DFT results

orthorhombic CuGa2PSeS [C2221] by DD-RSH-CAM -> calculated energy gap 1.79 eV
cubic Nb6RhAu [Pm-3], Hf_Nb center, sublattice concentration 1/24 by OFR2 (remark: doubtful: it includes the strain energy of another functional's geometry) -> substitutional energy -0.32 eV
YbBi2O4I [P4/mmm], neutral Bi vacancy, 32-atom cell, from the pure elements by HSE06 hybrid DFT (remark: doubtful: it includes the strain energy of another functional's geometry) -> formation energy E_f 7.05 eV
TaW2Mo3C3 [Cm], neutral Mo vacancy (site 2 of 3), 27-atom cell by r2SCAN meta-GGA -> density of electronic states g(E) within roughly 0.4 eV on either side of the Fermi level 0.407 states/eV per atom
monoclinic InAl2GaP3As [Pm] by GFN1-xTB (tight binding) -> polycrystalline shear modulus in the Voigt-Reuss-Hill approximation 30.89 GPa, polycrystalline Young's modulus (Hill) 80.67 GPa, energy of mixing ΔE_mix (reference states: InGa3P3As and InAl3P3As, both in space group Pm) -32.95 meV per atom, ν_VRH 0.306, Vickers hardness (empirical model) 4.664 GPa, longitudinal sound velocity vl (polycrystalline) 5.458 km/s
(10-10) trigonal Sr2Ni4GeSi surface [P-3m1], 3.5 Å thick layer by GAM -> vacuum work function 3.65 eV
trigonal W3MoS4Se2Te2 [P3m1], As_S center (site 4 of 4), sublattice concentration 1/16 by r2SCAN+D3(BJ) -> calculated gap between the highest occupied and lowest unoccupied levels 0.000 eV
orthorhombic CaMn4Al8 [Immm], V_Al^{0} center (14-fold site), supercell of 26 atoms by HSE06 hybrid DFT -> density of electronic states g(E) within roughly 0.4 eV on either side of the Fermi level 0.384 states/eV per atom, spin polarisation near the Fermi level -35.69 %, total magnetization of the cell 25.02 μB, maximum site-projected spin moment 3.499 μB
(001) tetragonal FeAlGe surface [P4/nmm], 16.4 Å thick layer by r2SCAN+rVV10 -> specific surface energy 1.69 J/m^2
NaAgGa2Te4 [I-42m] by r2SCAN meta-GGA -> cell volume per atom 32.2 Å^3/atom
cubic Ta2CrRu [Fm-3m], Au_Ru center, sublattice concentration 1/8 by rev-vdW-DF2 -> density of electronic states g(E) within roughly 0.4 eV on either side of the Fermi level 0.518 states/eV per atom
tetragonal Ta4VGe3 [I4/mcm] by PET-OMAD-S (machine-learned potential) -> formation enthalpy -0.44 eV/atom